When the CaAuBiSe3(010) surface [P21/m, monoclinic] (8.1-Å-thick slab) is calculated with HSEsol, the calculated smallest direct gap is 1.784 eV. We ran HSE06+D3(BJ) on a nanosheet of SnAs [R3m, rhombohedral] (2 ML) and found that its calculated smallest direct gap is 1.205 eV. When a (110)-oriented slab of CdSiSb2 (around 9 Å in thickness, indices relative to the ordered structure's axes) is calculated with SG4, the calculated smallest direct gap is 0.398 eV. We ran HISS on Sn2GeSi [I-42d] and found that its calculated smallest direct gap is 0.949 eV. When the stannite Cu2CdGeS4(100) surface (13.6-Å-thick slab) is calculated with HSE12s, the calculated smallest direct gap is 1.709 eV. In the lab, bulk Cu2CdGeS4 (orthorhombic, Pmn21) shows a band gap of 2.05 eV. When the (010) surface of InAl2AsSb2 [Imm2] (12.9 Å film) is calculated with DFT-r2SCAN, the calculated smallest direct gap is 1.429 eV. We ran DFT-HSE06 on the (001) surface of CsTl2NbTe4 [I-42m] (18.0 Å film) and found that its calculated smallest direct gap is 2.361 eV. We ran r²SCAN+D3(BJ)-ATM on the (11-20) surface of BiGaO3 [R-3] (7.8 Å film) and found that its calculated smallest direct gap is 3.172 eV. When the ordered Cd0.6Hg0.4Se0.2Te0.8(100) surface [Imm2, orthorhombic] (4.6-Å-thick slab) is calculated with PBEsol+D3(BJ), the calculated smallest direct gap is 1.749 eV. When the stannite-type Cu2HgGeS4(100) surface (5.5-Å-thick slab) is calculated with DFT-r2SCAN, the calculated smallest direct gap is 1.022 eV. In the lab, bulk Cu2HgGeS4 (high-temperature orthorhombic, Pmn21) shows a band gap of 1.6 eV. We ran HISS on the RbLi2YCl6(11-20) surface [R-3, rhombohedral] (6.5-Å-thick slab) and found that its calculated smallest direct gap is 6.814 eV. We ran DFT-HSE06 on the RhTaO4(001) surface [P2/c, monoclinic] (5.1-Å-thick slab) and found that its calculated smallest direct gap is 2.386 eV.